Simulation summary

When Ag<sub>2</sub>GaAlO<sub>4</sub> (space group C2/m, No. 12) (under an applied pressure of 10 GPa) is calculated with HSE06@PBE, the calculated smallest direct gap is 3.051 eV.